PBEsol predicts that the band of the symmetric Rh-C stretch of CH3 bonded to two Rh (one mode per cell) at the reacting site after the step AlMe3 → AlMe2* + Me* on bare Rh(111) (1.0 nm² cell) (remark: such values missed their lab check in r2SCAN+rVV10; the product may have lower forms) has a harmonic wavenumber of 454 cm-1. HSE06 at r²SCAN's lattice gives the N–S complex (N(O)–S(O)) in ZnO (zinc oxide) (charge -1, C1 symmetry, local vibrational mode: the highest of 4) (remark: its lab check passed, but had no case like this) a harmonic wavenumber of 679 cm-1. PBEsol at r²SCAN's lattice predicts that the B–Sc complex (B(Si)–Sc(Si)) in 4H-CSi (4H polytype, charge 0, C1 symmetry, local vibrational mode: the highest of 3, mainly a stretch of C-B) (remark: may lie within the host's longitudinal optical band) has a harmonic wavenumber of 967 cm-1. PBEsol predicts that the band of the Ni-O stretch of O bonded to Mo and Ni (2 modes per cell) at the reacting site after the step MoO2Cl2 → MoO2Cl* + Cl* on Ni(111) (clean) (in-plane cell area of 0.8 nm²) (remark: such values missed their lab check in r2SCAN+rVV10; the product may have lower forms) has a harmonic wavenumber (intensity-weighted mean) of 357 cm-1.